PET-OMat-S (machine-learned potential) run on orthorhombic Cd4SeS2Te (space group Pmm2) finished: Hill shear modulus = 15.45 GPa, modulus of elasticity (Hill average) = 41.63 GPa, max. Γ phonon freq. (computed cell) = 262.1 cm⁻¹, ΔH_mix relative to Cd4Se3Te (Pmm2) and Cd4S3Te (Pmm2) = 4.310 meV per atom, polycrystalline Poisson's ratio ν (Hill average) = 0.347, isotropic aggregate V_P = 3.604 km s⁻¹
PET-OMAD-S (machine-learned potential) run on ScYAlN3 (space group Cc) finished: Hill shear modulus = 51.50 GPa, modulus of elasticity (Hill average) = 138.2 GPa, max. Γ phonon freq. (computed cell) = 699.6 cm⁻¹
DFT-PBEsol run on In4P3Sb (space group P-43m) finished: Hill shear modulus = 27.10 GPa, modulus of elasticity (Hill average) = 70.40 GPa, C11 = 82.58 GPa, C12 = 46.15 GPa, C44 = 35.37 GPa, polycrystalline Poisson's ratio ν (Hill average) = 0.299
DFT-PBE run on monoclinic MgBe3O4 (space group Cm) finished: Hill shear modulus = 83.54 GPa, modulus of elasticity (Hill average) = 215.4 GPa, max. Γ phonon freq. (computed cell) = 855.8 cm⁻¹, ΔH_mix relative to BeO (P63mc) and MgO (P63mc) = 134.8 meV per atom, polycrystalline Poisson's ratio ν (Hill average) = 0.289, isotropic aggregate V_P = 9.872 km s⁻¹